formula, space group, system, theory, result
TiGeO4, P2/c, -, DFT-PBEsol, calculated bandgap 2.3 eV
Ir2SrB2, Fddd, -, DFT-r2SCAN, calculated bandgap 0.0 eV
Be3Pd, P63/mmc, -, DFT-PBE, volume per atom 10 A^3/atom
Heusler Ni2LiGe, Fm-3m, -, DFT-r2SCAN, volume per atom 11 A^3/atom
PbSrS2, R-3m, -, DFT-r2SCAN, frequency of the lowest-lying optical mode 51 cm-1; lowest IR-active phonon frequency 51 cm-1; width of the negative-permittivity region between 30 and 330 cm⁻¹ 105 cm-1
NaK2Cl3, P-3m1, -, r2SCAN+rVV10, D_calc 2.11 g/cm3; formation energy with respect to competing phases 16 meV per atom; crystal binding energy relative to isolated atoms 3.38 eV per atom
Cd2Ba, Imma, -, r2SCAN+rVV10, width of the photon-energy range with indefinite permittivity 0.00 eV; C* 6; L* colour parameter 82; a* (CIE 1976 L*a*b*) -2; color coordinate b* 6; minimum plasma energy over polarizations 2.72 eV
SnPbLi2F6, R3m, -, DFT-HSE06, calculated smallest direct gap 4.67 eV
K2Ir4BP3, P4mm, -, DFT-r2SCAN, magnetic moment per atom 0.1 μB per atom
AuLi3, Fm-3m, -, DFT-PBEsol, resistivity of a square wire of width 8 nm at 300 K 38.9 μΩ-cm
SnAs2Se4, R-3m, -, DFT-r2SCAN, high-frequency relative permittivity 32.02
CuGaCl4, P-42c, -, DFT-HSE06, calculated bandgap 3.8 eV
NO2BF4, I-4, -, BSE on r2SCAN, nitrogen K-edge XANES linear dichroic signal 22.827 Mb; Bethe-Salpeter exciton binding energy Eb of the first N 1s absorption peak 10.1 eV
SnLi, P2/m, -, DFT-r2SCAN, D_calc 5.07 g/cm3; formation energy with respect to competing phases -19 meV per atom; crystal binding energy relative to isolated atoms 2.75 eV per atom; N(EF) 0.26 per eV per atom
HgOHF, R3m, -, the Wannier-Mott model (on r2SCAN's masses and permittivity), Wannier-Mott exciton binding energy 0.253 eV; Wannier-Mott exciton radius 7.9 Å
Zr3O, P6322, "wavelength: 633, thickness: 10", DFT-r2SCAN, minimum plasma energy over polarizations 1.86 eV; 633 nm reflectivity 52 %; −Re(ε)/Im(ε) at a wavelength of 633 nm 0.00; L* colour parameter 78; a* (CIE 1976 L*a*b*) -3; color coordinate b* 0.00